First-principles data

compound, symmetry, system, method, remark, result
clean W(110) surface, -, "Mo(CO)6 adsorbed on a full inhibitor layer of butylamine (bound by BuNH2 → C4H10N* + ½ H2; 6.1 per nm²), 1.48 nm² slab cell, gas phase at 10 Pa", transition-state theory on rev-vdW-DF2//r2SCAN+rVV10, not checked against measurements; with estimated vibrations, "base-10 logarithm of the equilibrium fractional coverage of the intact adsorbate at 250 °C, without reactions -10.7"
Σ3(771)/(113)[1-10] asymmetric tilt GB in diamond cubic C, -, -, DFT-r2SCAN, not checked against measurements; a lower structure may exist; may depend on the cell's size, "reversible work of separation into plain, relaxed crystal faces 9.31 J/m^2"
InGaZnO4 in a low-density amorphous state at 5.53 g/cm³, -, "O atom (bonded to 3 In; to 3 In and 1 Zn without the defect; 2.61 Å from the defect) at an O vacancy (charge +2; the missing O was bonded to 2 In and 1 Ga; nearest metals In at 2.5 Å, Ga at 3.0 Å, In at 3.0 Å, Zn at 3.1 Å and In at 3.3 Å)", HSE06 on r2SCAN geometries, such values missed their lab check; a learned potential made the glass, ¹⁷O C_Q 6.79 MHz
Ru(0001) with 4.0×10¹⁴ cm⁻² F adsorbed on the terrace, -, "etch step *RuO + *F → RuOF(g) (the Ru is an adatom, and takes F from the terrace), 1.01 nm² surface cell", RPBE//r2SCAN+rVV10, not checked against measurements; a structure isn't fully relaxed; its electronic state is in doubt, ΔE_rxn before desorption of the products 0.04 eV
gas-phase dissociative ionization e⁻ + Si(iPr)F3 → Si(iPr)F2⁺ + F + 2 e⁻, -, -, CCSD(T)//ωB97X-D3(BJ), not checked against measurements, thermochemical reaction threshold ΔE(0 K) 14.48 eV
the aqueous cleavage of the Si-Si bond of SiH(SiH3)2-SiH3 (a cluster model of silicon) by water (helped by NH3), -, "3 further explicit waters, etchant at 1 mol/L, associative path", ωB97M-V/SMD//B3LYP-D4, this method missed its lab check, "electronic energy of the reactant complex relative to the isolated reactants -24.8 kJ mol⁻¹; electronic energy of transition state 1 (silicon–oxygen bond formation) referenced to the infinitely separated reactants 20.4 kJ mol⁻¹; electronic energy of adduct IM1 with respect to the separated reactants 11.1 kJ mol⁻¹; electronic energy of TS2 (Si–Si bond cleavage) relative to separated reactants 39.4 kJ mol⁻¹; electronic energy of IM2 (bond cleaved, new group attached to the centre) with respect to the isolated reactants 26.1 kJ mol⁻¹; E_elec(TS3, H transfer) − ΣE_elec(isolated reactants) 35.2 kJ mol⁻¹"
P63mc 4H-SiC with 1.56% substitution of Si by Bi (7.6×10²⁰ cm⁻³), -, "dopants: neutral and periodic, site: quasi-cubic, neighbors: 4 C, lattice: undoped r2SCAN, site symmetry: 3m, SOC: off", HSE06 on r2SCAN geometries, "not checked against measurements; another form is close in energy, and other methods may prefer it", "doping-induced valence band edge shift (aligned at the host cores) -0.008 eV; unfolded spectral weight of the valence band maximum 95 %; percentage contribution of bismuth to the valence band maximum (VBM) 1.1 %; valence band edge spin splitting (minority minus majority) 0.019 eV; CBM shift upon doping, with host-core alignment -0.024 eV; unfolded weight at the conduction band edge E_c 82 %"
wurtzite GaN, P63mc, "F on N's site next to a vacancy of Ga, charge +1, spin 1, about Cs symmetry, nucleus: Ga with 4 N at 1.92 to 1.95 Å, 1.92 Å from the atom with the most spin, mean of 2 alike", PBEsol on HSE06 geometries, the ground state is unsure; the isotropic part lacks core polarization, isotropic hf interaction constant a of ⁶⁹Ga -42.1 MHz; dipolar hyperfine coupling T(⁶⁹Ga) (A∥ = A_iso + 2T) -0.94 MHz
tetragonal Sn4RuLi, I4/mcm, r2SCAN-relaxed structure, LAK, -, average carrier speed at the Fermi level 5.71 ×10⁵ m/s
gas-phase reaction Si(OCH3)3(CH2CH2CH3) + Si(OH)(NH2)3 → Si(NH2)3(OSi(OCH3)2(CH2CH2CH3)) + CH3OH, -, second reactant: a molecular model of a silanol on nitride; surface modeled: silicon nitride, PW6B95-D3(BJ)//ωB97X-D3(BJ), not checked against measurements, 298 K reaction enthalpy -29.2 kJ mol⁻¹
adsorbed B atom on CoSi2(111) with Si termination, -, "B at its most stable site, 2.0 atoms/nm²", rev-vdW-DF2, this method missed its lab check on pure metals; the thin clean slab is slightly more stable with its upper planes slid, adsorption energy for BH3(g) + * → B* + 3/2 H2(g) (negative if exothermic) -0.05 eV
an isolated pair of neutral K and Y atoms, -, "lowest electronic state found, positive if the Y end is positive", scalar-relativistic r2SCAN, -, dipole moment at R = 1.2 Å -0.23 D; dipole moment at R = 1.3 Å 0.20 D; dipole moment at R = 1.4 Å -0.19 D; dipole moment at R = 1.5 Å -0.55 D; dipole moment at R = 1.6 Å -1.04 D; dipole moment at R = 1.8 Å -2.56 D
isolated neutral Be–Hg diatomic system, -, "head-on approach along the lowest potential curve found, at the stated c.m. energy", scalar-relativistic Hartree-Fock, not checked against measurements, distance of closest approach at 1000 eV 0.4005 Å; distance of closest approach at 3000 eV 0.256 Å
wurtzite GaN co-doped with Sr (8.33% of cation sites) and Sn (8.33% of cation sites), -, "zero stress, single Ga40Sr4Sn4N48 SQS, lowest-energy unconstrained switching path found, 48 f.u. reversed", r2SCAN+rVV10, not checked against measurements, polarization switching barrier 92.9 meV per formula unit
bulk solid phase of HfO2, P21/c, etch reaction HfO2(s) + 4 CF3COOH(g) → Hf(CF3COO)4(g) + 2 H2O(g), RPBE//r2SCAN+rVV10, only r2SCAN+rVV10 has a lab check's verdict, overall reaction energy per atom removed 0.32 eV
gas-phase dissociation CF3CH2CHF2⁻ (rearranged) → CF3CH2 + CHF2⁻, -, "parent molecule: 1,1,1,3,3-pentafluoropropane", ωB97M-V//ωB97X-D3(BJ), not checked against measurements; the ion is at best metastable, energy change on dissociation at 0 K 2.90 eV
clean (-111) face of ZrO2 in the monoclinic phase, -, "Cl atom (bonded to Zr of the surface) of reacted Si2Cl6 (split into Cl4Si2 (on O and Zr) and 2 × Cl (on Zr)), θ = 0.75 nm⁻²", HSE06 ΔSCF on r2SCAN+rVV10 geometries, "its lab check passed, but had no case like this; other products may be lower", "Cl 2p3/2 core-level binding energy (CLBE, from the surface's pre-adsorption vacuum level, aligned to one measured peak) 203.02 eV"
polar Pca2₁ phase of ZrO2 with 18.8 cat.% Y and compensating vacancies on 4.69% of O sites, -, "zero external stress, one Zr26Y6O61 SQS supercell, one domain, index 1 for the long axis and 3 for the polar axis, pointing along P relative to fluorite", DFT-PBEsol, not checked against measurements; the polar phase is strongly distorted; a more distorted form of the stress-free polar phase is lower, piezoelectric tensor component e33 0.03 C/m2; piezoelectric tensor component e31 1.07 C/m2; piezoelectric tensor component e32 -0.08 C/m2; piezoelectric tensor component e15 0.25 C/m2; piezoelectric tensor component e24 0.87 C/m2
cubic Rh (rhodium), Fm-3m, lithium impurity atoms dissolved, optB86b-vdW on r2SCAN geometries, the same calculation in r2SCAN missed its lab check on differences between solutes, "Q_vac (equilibrium, from the most stable site) 3.65 eV"
SiO2 on Si0.75Ge0.25(001) coherently strained to Si, -, "Si dangling bond (backed by two Si and one Ge, a centre of the Pb family) near the interface, distance from interface 1 into the Si0.75Ge0.25: 0.9 Å", DFT-r2SCAN, one site in one model; shallow levels aren't counted, equilibrium trap charge state with the Fermi level at E_v of Si0.75Ge0.25 0.00 e; thermodynamically stable charge state at E_F = E_CBM in Si0.75Ge0.25 -1 e
"In-Ga-Zn oxide (amorphous, 5:1:3 metal atomic ratio)", -, "O atom (bonded to 3 In; to 3 In and 1 Zn without the defect; 1.38 Å from the defect) at interstitial H (charge -1; as a hydroxyl; nearest metals Zn at 2.4 Å, Ga at 2.5 Å, In at 2.6 Å, In at 2.7 Å and In at 2.8 Å)", DFT-r2SCAN, "such values missed their lab check; a learned potential made the glass; metals trap two of the electrons, and in HSE06 such forms are almost never as stable as charge +1", ¹⁷O C_Q -2.40 MHz; EFG asymmetry parameter η 0.39
"chlorinated monoclinic HfO2(-111), with 2.3 terminal Cl and 6.9 bridging Cl per nm²", -, surface Hf atom (bonded to 6 O and Cl; 2.9 Å below the surface's top heavy atom; one of 3 alike), r2SCAN ΔSCF on r2SCAN+rVV10 geometries, "its lab check passed, but had no case like this; its calibration, in a metal, may not carry over; less sure for a transition metal in a compound", "E_B(Hf 4f7/2) (E_vac = 0, calibrated to one experimental line) 23.36 eV"
interstitial H defect in the near-interface region of model 3 of the SiO2/Si(001) stack, -, "5.6 Å from interface 1 in a-SiO2, bonded to 1 O for q = +1 and to 1 Si for q = -1", HISS, one site in one model; shallow levels aren't counted; its depth differs with its charge, equilibrium charge state at E_F = E_VBM of Si 1 e; most stable charge state for a Fermi level at the Si conduction-band edge -1 e
"Ir(111), with a quarter layer of O in fcc hollows (2×2)", -, "C atom (bonded to 3 H and Si; one of 3 alike) of intact adsorbed SiMe3(NMe2), coverage 0.98 per nm²", r2SCAN ΔSCF on r2SCAN+rVV10 geometries, "its lab check passed, but had no case like this; at best metastable, as a reacted form is lower", "C 1s binding energy (referenced to the Fermi level, calibrated to one measured line) 283.79 eV"
an isolated pair of neutral Rb and In atoms, -, "lowest electronic state found, relative to the separate atoms", scalar-relativistic Hartree-Fock, not checked against measurements, interatomic potential energy U(r) at r = 2.2 Å 4.128 eV; interatomic potential energy U(r) at r = 2.4 Å 2.309 eV; interatomic potential energy U(r) at r = 2.6 Å 1.265 eV; interatomic potential energy U(r) at r = 2.8 Å 0.677 eV; interatomic potential energy U(r) at r = 3 Å 0.370 eV
isolated neutral B–Ge diatomic system, -, "lowest-energy state found, separate α and β spatial orbitals", scalar-relativistic r2SCAN, -, spin-squared expectation value ⟨S²⟩ at 1.4 Å 0.95; spin-squared expectation value ⟨S²⟩ at 1.5 Å 0.97; spin-squared expectation value ⟨S²⟩ at 1.6 Å 3.75
transition state of the gas-phase abstraction Ru(CH2CHCHCH2)(PhEt) + H → Ru(cyclo[C(CH2CH2)CHCHCHCHCH])(CH2CHCHCH2) + H2, -, doublet path; PhEt: ethylbenzene, ωB97X-D3(BJ), -, imaginary-mode wavenumber (magnitude) 1359 1/cm; sum of Hirshfeld charges on the atoms of the first reactant 0.03 e; net spin population (α − β) on the first reactant moiety 0.61
"layered hexagonal phase of GaN containing zinc at 12.5% and silicon at 12.5% of the cation sites, constrained to stay flat", -, "no applied stress, one SQS realization with cell contents Ga36Zn6Si6N48", HSE06 on r2SCAN+rVV10 geometries, this method missed its lab check, theoretical band gap E_g (counting any defect levels) 2.39 eV
the reaction Mo(HCl)NCl* → MoNCl* + HCl* on Mo/N-terminated β-Mo2N(001), -, -, harmonic transition-state theory on rev-vdW-DF2, this method missed its lab check on barriers, "decadic logarithm of the forward rate coefficient in s⁻¹ at 200 °C 8.6; decadic logarithm of the forward rate coefficient in s⁻¹ at 300 °C 9.2; decadic logarithm of the forward rate coefficient in s⁻¹ at 400 °C 9.7; log10 of the site-normalized backward rate constant in s⁻¹ at unit coverages, 300 °C 7.5"
β-gallium oxide, C2/m, "substitutional chromium on the gallium site, oct. Ga site, charge state 0, 2S = 3", DFT-PBEsol, -, interatomic separation r(Cr-O) for the 3 O atoms closest to Cr 1.96 Å; force constant k of the Cr–O stretch (3 nearest O atoms) 6.6 eV/Å²; Cr–O distance (4th nearest O atom) 1.99 Å; bond-stretching force constant k between Cr and its 4th closest O atom 5.1 eV/Å²; distance from Cr to each of its 5th through 6th closest O neighbors 2.03 Å; Cr–O stretching force constant for the 5th to 6th nearest O atoms 3.5 eV/Å²
"OH-terminated Cu2O(100) (5.6 bridging groups per nm², a model for native Cu oxide) relative to OH-terminated amorphous HfO2 (6.7 groups per nm²)", -, "initial uptake of tetrakis(dimethylamido)hafnium after the inhibitor bis(dimethylamino)dimethylsilane (100 Pa; a full layer wherever it stays), at 10 Pa precursor", transition-state theory on optB88-vdW//r2SCAN+rVV10 (no better than guessing on published processes), "r2SCAN+rVV10 missed its lab check on sticking probabilities; first steps on ideal surfaces, not a film's selectivity; one patch of a glass that a learned potential made; the limits are for a further step that takes 1 s or no time; this approach missed its lab check on selectivity; uptake on HfO2 is rough; uptake on oxidised Cu may be too high", lower end of the estimated range of log10 of the oxidised Cu versus HfO2 uptake-rate ratio at 150 °C 2.5; lower end of the estimated range of log10 of the oxidised Cu versus HfO2 uptake-rate ratio at 250 °C 2.4; lower end of the estimated range of log10 of the oxidised Cu versus HfO2 uptake-rate ratio at 350 °C 2.4; upper limit of the common logarithm of the ratio of the uptake rate on oxidized copper to that on HfO2 at 150 °C 9.5; upper limit of the common logarithm of the ratio of the uptake rate on oxidized copper to that on HfO2 at 250 °C 8.1; upper limit of the common logarithm of the ratio of the uptake rate on oxidized copper to that on HfO2 at 350 °C 7.2
gaseous SiEtF, -, name: ethylfluorosilicon, ωB97X-D3(BJ), -, Si partial atomic charge (Hirshfeld) 0.31 e; charge on the ethyl moiety from Hirshfeld population analysis -0.10 e; F partial atomic charge (Hirshfeld) -0.21 e